First-principles data

crystal, space group, theory, theoretical electronic band gap [eV]
B4ScZr, Immm, r2SCAN, 0.00
CsPuTaO6, Imma, HSE06, 2.45
CoMnPa2O8, I-4, HSE06, 2.25
Ca2CeH8, Immm, HSE06, 2.10
BrCsF2Sn, Cm, HSE06, 4.37
Zn2Al7, P-31m, r2SCAN, 0.00
MgO6Se2Tl2, R-3m, HSE06, 4.14
ferberite (iron tungstate), P2/c, HSE06, 2.21